Simulation summary

Within r²SCAN, an extra F atom in amorphous Ta50N32O18 (mean over cells) (remark: not checked against measurements; a cell of the glass isn't fully settled; the settled glass's own saddles weren't calculated, which makes the barrier unsure; a learned potential made the glass) is found to have a ZPE correction to E_perm from F2 gas of 0.02 eV.